(100)-oriented intermetallic Mn2Ni4Zn3 surface (space group C2/m), 11.2 Å film; r2SCAN; vacuum work function 4.06 eV
(10-11)-oriented intermetallic Cu6Zn surface (space group R-3), 4.2 Å film; LDA; vacuum work function 4.61 eV